Calculated properties

At the SevenNet-0 (machine-learned potential) level, CuHg2GaTe4 (I-42m) shows an average volume per atom of 32.2 Å3/atom.

According to LDA, Sn substituting for As (site 1 of 2) in Ga4As3Sb (Pmm2) (1 in 12) (remark: doubtful: it includes the strain energy of another functional's geometry) has a substitution energy E_sub of 1.08 eV.

At the rev-vdW-DF2 level, antimony at the sulfur position (site 2 of 4) in Hf3SnS4Se4 (P3m1) (1 in every 12 substituted) shows a substitution energy E_sub of 3.13 eV.

According to LDA, a sheet of ZrTeS4 (C2/m) (1 layer) has a reciprocal of the direction-averaged inverse hole effective mass of 0.248 m_e.

At the HSE06 level, neutral oxygen at an interstitial site in HfTa5Mo6 (Immm) (24 atoms per supercell, pure elements as reference) (remark: doubtful: it includes the strain energy of another functional's geometry) shows an energy of formation of -3.26 eV.

At the SG4 level, Br substituting for N in wurtzite AlN (P63mc) (1 in 36) shows a substitution energy E_sub of 8.50 eV.

At the PBEsol level, the (001) face of nickel metavanadate (NiV2O6) (C2/c) (film thickness 10.6 Å) shows a specific surface energy of 0.78 J m-2.

According to rMS-RPBEl, Si substituting for Ga (site 3 of 3) in La2IrPt3Ga4 (C222) (1 in 12) (remark: doubtful: it includes the strain energy of another functional's geometry) has a substitution energy E_sub of -0.73 eV.

At the rev-vdW-DF2 level, a neutral Hf vacancy (site 4 of 4) in Hf4Se7Te (P3m1) (36-atom cell) shows an electronic density of states near the Fermi level (within about 0.4 eV) of 0.351 states/eV per atom.

At the r2SCAN level, a film, in (100) orientation, of SrAg2GaSi (around 9 Å in thickness, indices relative to the ordered structure's axes) shows an electronic density of states near the Fermi level (within about 0.2 eV) of 0.339 states/eV per atom.

According to HSE06, the (101) surface of Pd3CuGa2 (P4/mmm) (11.7 Å film) has a vacuum work function of 4.30 eV.

According to LDA, the Sn4GeTe5 (100) surface (I4) (film thickness 19.7 Å) has a computed band gap of 0.68 eV.